Calculated properties

formula, space group, system, theory, computed band gap [eV], measured
AgAl (11-20), "R-3m, #166", film 10.2 angstroms in thickness, PW91, 0.0, -
3R-WS2, "R3m, #160", -, r²SCAN+rVV10, 1.0, optical gap = 2.07 eV (3R)
NaI, -, "slab model of the (110) surface, roughly 11 Å in thickness, outermost Na sites occupied by Li", HSE06@PBE, 4.1, -
Na2ClBr (11-20), "R-3m, #166", film 10.4 angstroms in thickness, MS2, 4.4, -